{"formula": "Al₅N₂As₂Sb", "sg": "R3m", "xc": "r2SCAN", "density of states within about 0.2 eV of the Fermi level [states/eV per atom]": 0.106}